Task: estimate the r²SCAN+rVV10 result for the reaction CH3(g) + H* → CH4(g) (abstraction by a radical) at a surface Si atom on H:Si(001)-2×1 (cell area 2.36 nm²).
Answer: change in the cell's outward dipole (at the transition state, from the surface before the step) 0.08 e Å, Hirshfeld charge of the reacting Si atom (at the transition state) 0.06 e, Hirshfeld charge of the reacting H atom (at the transition state) -0.06 e, Hirshfeld charge of the reacting C atom (at the transition state) -0.10 e and change in the cell's outward dipole (after the step, with any gaseous product gone, from the surface before the step) -0.01 e Å

Task: estimate the r²SCAN+rVV10 result for the etch step (*Ge)2GeI2 → the surface without it + GeI2(g) (GeI2 leaving; once the site has reacted with 1 HI) on hydrogen-passivated Ge(100)-2×1 surface with one hydrogen atom on each dimer atom (cell area 1.28 nm²) (remark: the saddle may be that of another motion).
Answer: change in the cell's outward dipole (at the transition state, from the surface before the step) -0.25 e Å

Q: What does r²SCAN+rVV10 give for the etch step (*O)SiF3 + *Si-F → *O-*Si + SiF4(g), where the two that stay were already bonded before the step (SiF4 leaving, with a neighbour's F; once the site has reacted with 1 HF) on a-SiO2 with 4.1 F atoms/nm² (initial coordination shell of the reacting Si: 3 F at 1.56, 1.57 and 1.57 Å plus 1 O at 1.61 Å, scissile bond 1.61 Å, supercell area 1.45 nm²) (remark: one patch of a glass that a learned potential made; one site of one small amorphous model; the surface is metastable, as it has a lower form)?
A: The change in the cell's outward dipole (after the step, with any gaseous product gone, from the surface before the step) is 0.16 e Å.